## W (110), bare, reaction Hf(NMe2)4 → C8H23HfN4* + H* (by C-H scission; Hf(NMe2)4 = tetrakis(dimethylamido)hafnium) at a full inhibitor layer of butanoic acid (bound by nPrCOOH → C4H7O* + O* + ½ H2; 4.0 per nm²), 1.48 nm² supercell
r2SCAN+rVV10 results
remark: an unconfirmed saddle
transition-state Bader charge of the reacting W atom: 0.79 e
transition-state Bader charge of the reacting C atom: 0.54 e
transition-state Bader charge of the reacting H atom: -0.29 e